First-principles data

- gas-phase dissociative ionization e⁻ + Hdmamp → CH2NMe2 + (CH3)2COH⁺ + 2 e⁻, parent molecule: 1-dimethylamino-2-methyl-2-propanol: CCSD(T)//ωB97X-D3(BJ) thermochemical reaction threshold ΔE(0 K) 9.51 eV
- a free-standing (111) film of 6 cation layers cut from monoclinic (P21/c) Hf0.5Zr0.5O2, Hf and Zr in alternate planes, bare, doped with 2 Gd for Hf and 1 O vacancy per 49 Å² cell, dopants in the outermost cation layer: r2SCAN+rVV10 (remark: not checked against measurements) average change in bond vectors upon doping, cation layer 1 counted from the surface near the dopants 0.43 Å, average change in bond vectors upon doping, cation layer 2 counted from the surface near the dopants 0.19 Å, average change in bond vectors upon doping, cation layer 3 counted from the surface near the dopants 0.04 Å, average change in bond vectors upon doping, cation layer 4 counted from the surface near the dopants 0.01 Å, average change in bond vectors upon doping, cation layer 5 counted from the surface near the dopants 0.01 Å, average change in bond vectors upon doping, cation layer 6 counted from the surface near the dopants 0.00 Å
- an O dangling bond (backed by two Hf) with added H near the interface of amorphous HfO2 on monolayer WS2, 1.5 Å into the amorphous HfO2 from interface 2: HSE06+D3(BJ) (remark: one site in one model; a lower structure may be missing; not checked against measurements) binding energy (positive if bound) relative to interstitial H 5.6 Å into the amorphous HfO2 (Fermi level at the VBM of monolayer WS2) 0.47 eV, binding energy (positive if bound) relative to interstitial H 5.6 Å into the amorphous HfO2 (Fermi level at mid-gap of monolayer WS2) 0.68 eV, binding energy (positive if bound) relative to interstitial H 5.6 Å into the amorphous HfO2 (Fermi level at the CBM of monolayer WS2) 0.68 eV
- hydroxylated m-HfO2(-111) with 2.3 terminal OH, 2.3 bridging OH and 2.3 H2O per nm², surface O atom (bonded to H and Hf, and to Al of the adsorbate; level with the adsorbate-free surface's top heavy atom) beside the adsorbed product of the step O-H* + AlMe3 → O-AlMe2* + CH4, coverage 0.76 per nm²: r2SCAN on r2SCAN+rVV10 geometries (remark: the product may have lower forms) ground-state QTAIM charge of O -1.45 e, final-state Bader charge of O, including the core-hole charge -0.93 e
- GaP, Zn_Ga–N_P pair, charge -1, atom: Zn with 1 N at 2.13 Å and 3 P at 2.41 Å, part of the defect: DFT (r2SCAN) Zn Bader charge q (ground state) 0.78 e
- gaseous LaEt2(OH), name: diethyl(hydroxo)lanthanum: binary-encounter-Bethe (BEB) theory on Hartree-Fock orbitals with an ωB97M-V threshold (remark: not checked against measurements) 50 eV total electron ionisation (EI) cross-section 18.6 Å², 70 eV total electron ionisation (EI) cross-section 19.5 Å², 100 eV total electron ionisation (EI) cross-section 18.8 Å², 200 eV total electron ionisation (EI) cross-section 14.8 Å², 500 eV total electron ionisation (EI) cross-section 8.62 Å², 1000 eV total electron ionisation (EI) cross-section 5.20 Å²
- clean (111) facet of bixbyite-structured In2O3, surface O atom (bonded to In, and to Ta of the adsorbate; 1.0 Å above the adsorbate-free surface's top heavy atom) beside reacted TaCl5 (split into Cl4Ta (on In and O) and Cl (on In)), coverage 0.56 per nm²: r2SCAN ΔSCF on r2SCAN+rVV10 geometries (remark: its lab check passed, but had no case like this; other products may be lower) O 1s core-level binding energy (CLBE, from the surface's pre-adsorption vacuum level, aligned to one measured peak) 535.64 eV, O 1s binding energy shift relative to the substrate peak 0.70 eV, initial-state term of ΔE_B(O 1s) relative to the substrate line 0.44 eV, final-state contribution to the O 1s core-level shift relative to the substrate peak 0.26 eV
- interstitial Si near the interface of HfO2/SiO2 on Si(001), 1.3 Å into the amorphous HfO2 from interface 2, the first interface of SiO2 with HfO2, bonded to 1 Hf + 3 O at charge +2, bonded to 3 O + 1 Si at charge 0: HISS (remark: one site in one model; includes a wider rearrangement of the stack; its depth differs with its charge; the same calculation in HSE06 missed its lab check) thermodynamic transition level ε(+2/+1) relative to the Si valence band maximum 1.19 eV
- clean (0001) surface of ruthenium, surface Ru atom (bonded to 9 Ru, and to C and Ru of the adsorbate; level with the adsorbate-free surface's top heavy atom) beside reacted Ru(EtCp)2 (rearranged), coverage 0.99 per nm²: r2SCAN on r2SCAN+rVV10 geometries (remark: other products may be lower) ground-state QTAIM charge of Ru 0.08 e, final-state Bader charge of Ru, including the core-hole charge -0.23 e
- H-terminated AlN(0001) apart from the reaction site, reaction AlCH3(g) + NH2* → NH(AlH(CH3))* (insertion in a surface bond) at a surface Al atom, H on three top atoms in four, a neighbouring Al bears H, 1.00 nm² cell: HSE06-D3(BJ)//r2SCAN+rVV10 (remark: not checked against measurements; the surface rearranged as it relaxed) reaction energy from separated reactants to product -3.60 eV
- biaxially strained (−1.5%) clean Si(001)-(2×1), neutral Pb atom on Si's site, 2.29 nm² cell: r2SCAN+rVV10 (remark: this method missed its lab check) segregation energy from the ninth to the top atomic layer, negative if favourable -1.86 eV, segregation energy from layer 9 to layer 2, negative if favorable -0.55 eV, segregation energy from the ninth to the third atomic layer (between the dimer rows), negative if favourable -0.41 eV, E_seg, 9th → 3rd layer, under a dimer row (negative if favorable) -0.29 eV, ΔE(9→4) between dimer rows, negative when favorable -0.33 eV, layer-9-to-layer-4 segregation energy, beneath-dimer-row position, negative values favour segregation 0.06 eV
- an O vacancy with added S near the interface of amorphous Al2O3 on β-Ga2O3(-201), 1.1 Å into the amorphous Al2O3 from interface 1: DFT (r2SCAN) (remark: one site in one model; shallow levels aren't counted; the passivant doesn't stay bonded at the defect; includes a wider rearrangement of the stack; a more oxidized form may be more stable; its depth differs with its charge) favoured charge state q at E_F = E_VBM of β-Ga2O3 6 e, preferred charge state for Fermi level at CBM (β-Ga2O3) 0.00 e